Calculated properties

At the r2SCAN+SOC level, TaTi₃Si₂Ge₂ in Pmmm (remark: doubtful: it includes the strain energy of another functional's geometry) shows a formation energy per atom of -0.4 eV/atom.

According to r2SCAN, YLiAu4 in R3m (on the lattice of YPdAu4) has a bulk resistivity at room temperature of 87 micro-ohm cm.

At the LDA+U level, Ag₂ZnSiTe₄ in I4̄2m (remark: doubtful: the gap is so narrow that the bands may be crossed or inverted) shows a theoretical Eg of 0.0 eV.

At the r2SCAN level, PdAuCu in I4mm shows a ρ of 13.90 g/cm3, a mean nearest-neighbour distance of 2.608 Å, a lattice parameter a of 2.894 Å, a c of 10.47 Å and a Cu-site bond length averaged over the 12 nearest neighbours of 2.711 Å.

According to SevenNet-l3i5 (machine-learned potential), CsRb2InBr3Cl in Pm (+1.6% biaxial strain in the (001) plane) has a strain energy per atom of 0.667 meV per atom and a mean biaxial stress (tension positive) of 0.154 GPa.

At the PBEsol level, SnGeO4 in I-4m2 (+1% biaxial strain in the (001) plane) (remark: without LO-TO splitting) shows a highest phonon wavenumber at q = 0 (without LO–TO splitting) of 759 cm^-1.

According to PBEsol, Cd2ZnSeSTe in C2 has a formation energy per atom of -0.5 eV/atom.

According to r2SCAN, TiVRu2Si4 in P4/mmm has an elastic stiffness constant C44 of 36.95 GPa, a Hill-averaged Poisson ratio of 0.379, an isotropic aggregate VP of 6.481 km/s, an isotropic aggregate VS of 2.858 km/s and a θD^el of 408.9 K.